single Fe atom on suspended monolayer h-BN with a six-atom nanopore (one ring missing), as adsorbed; r2SCAN+rVV10; net Bader charge of Fe 0.92 e; m_Hirshfeld(Fe) 3.15 μB; total spin moment of the cell 2 μB; shortest Fe–N distance d_min 1.90 Å
one Fe atom on a free-standing trigonal-prismatic (1H) WSe2 monolayer missing two adjacent Se atoms from its upper face, adsorbed from above; r2SCAN+rVV10; net Bader charge of Fe 0.29 e; m_Hirshfeld(Fe) 2.81 μB; total spin moment of the cell 2 μB; shortest Fe–W distance d_min 2.43 Å; shortest Fe–Se distance d_min 2.71 Å